Task: estimate the HSE06 result for Na2MoO4 (space group Fd-3m).
Answer: ε∞ 2.69

Task: estimate the r2SCAN result for BaTm₂ZnO₅ (space group Pnma).
Answer: ε∞ 4.17